{"compound": "Co2Pd2PtMn4", "space_group": "C2/m", "method": "PBEsol", "mean bond length at the Pt site for 12-fold coordination [Å]": 2.670}
{"compound": "Fe3Pd2Pt2Ni2 intermetallic", "space_group": "Cm", "method": "r2SCAN", "mean bond length at the Pt site for 12-fold coordination [Å]": 2.666, "mean bond length at the Pd site for 12-fold coordination [Å]": 2.666}
{"compound": "Sc2Pd2Pt2Zn3 intermetallic", "space_group": "Cm", "method": "r2SCAN", "mean bond length at the Pt site for 12-fold coordination [Å]": 2.812, "mean bond length at the Pd site for 12-fold coordination [Å]": 2.813}
{"compound": "FePt2Au3 intermetallic", "space_group": "Cm", "method": "r2SCAN", "mean bond length at the Pt site for 12-fold coordination [Å]": 2.817, "mean bond length at the Au site for 12-fold coordination [Å]": 2.858}
{"compound": "Nb4Pd7Pt5 intermetallic", "space_group": "Cm", "method": "r2SCAN", "mean bond length at the Pt site for 12-fold coordination [Å]": 2.797, "mean bond length at the Pd site for 12-fold coordination [Å]": 2.797}
{"compound": "V3NiPt intermetallic", "space_group": "Cmcm", "method": "r2SCAN", "mean bond length at the Pt site for 12-fold coordination [Å]": 2.629}
{"compound": "Ru2Cu3Pt5Al4 intermetallic", "space_group": "Amm2", "method": "r2SCAN", "mean bond length at the Pt site for 12-fold coordination [Å]": 2.697}
{"compound": "Mo4Pd7Pt intermetallic", "space_group": "C2", "method": "r2SCAN", "mean bond length at the Pt site for 12-fold coordination [Å]": 2.762, "mean bond length at the Pd site for 12-fold coordination [Å]": 2.763}
{"compound": "Co6PdPtNi intermetallic", "space_group": "Cm", "method": "PBEsol", "mean bond length at the Pt site for 12-fold coordination [Å]": 2.565, "mean bond length at the Pd site for 12-fold coordination [Å]": 2.569}
{"compound": "Zr4PdPt3Ge4", "space_group": "Pm", "method": "r2SCAN", "mean bond length at the Pt site for 12-fold coordination [Å]": 2.884, "mean bond length at the Pd site for 12-fold coordination [Å]": 2.886}
{"compound": "FePd3Pt", "space_group": "Cm", "method": "r2SCAN", "mean bond length at the Pt site for 12-fold coordination [Å]": 2.743, "mean bond length at the Pd site for 12-fold coordination [Å]": 2.746}
{"compound": "RuNiPt4 intermetallic", "space_group": "Amm2", "method": "r2SCAN", "mean bond length at the Pt site for 12-fold coordination [Å]": 2.744}